First-principles data

| crystal | case | theory | remark | result |
|---|---|---|---|---|
| 5-layer stack of WS2 in AbA BaB AcA CaC AcA stacking | stacking listed bottom to top, anions in uppercase | HSE06 on r2SCAN+rVV10 geometries | not checked against measurements | difference in mean electrostatic potential at the atomic sites (layer 2 minus layer 1, counted from the bottom) 6.4 mV; difference in mean electrostatic potential at the atomic sites (layer 3 minus layer 2, counted from the bottom) -49.4 mV; difference in mean electrostatic potential at the atomic sites (layer 4 minus layer 3, counted from the bottom) -0.7 mV; difference in mean electrostatic potential at the atomic sites (layer 5 minus layer 4, counted from the bottom) -6.2 mV |
| 5-layer stack of BN in Ab Ca Bc Ca Ac stacking | stacking listed bottom to top, anions in uppercase | rev-vdW-DF2 with spin-orbit coupling | not checked against measurements | difference in mean electrostatic potential at the atomic sites (layer 2 minus layer 1, counted from the bottom) -108.1 mV; difference in mean electrostatic potential at the atomic sites (layer 3 minus layer 2, counted from the bottom) -135.0 mV; difference in mean electrostatic potential at the atomic sites (layer 4 minus layer 3, counted from the bottom) 132.9 mV; difference in mean electrostatic potential at the atomic sites (layer 5 minus layer 4, counted from the bottom) -24.2 mV |
| a 5-layer stack of WSe2 in AbA BcB AbA BcB AbA stacking | sites lettered from the bottom, anions in capitals | r2SCAN+rVV10 | not checked against measurements | difference in mean electrostatic potential at the atomic sites (layer 2 minus layer 1, counted from the bottom) -38.8 mV; interlayer electron transfer from layer 1 up to layer 2 1.36 ×10¹² cm⁻²; difference in mean electrostatic potential at the atomic sites (layer 3 minus layer 2, counted from the bottom) 46.8 mV; interlayer electron transfer from layer 2 up to layer 3 -1.49 ×10¹² cm⁻²; difference in mean electrostatic potential at the atomic sites (layer 4 minus layer 3, counted from the bottom) -46.8 mV; interlayer electron transfer from layer 3 up to layer 4 1.49 ×10¹² cm⁻² |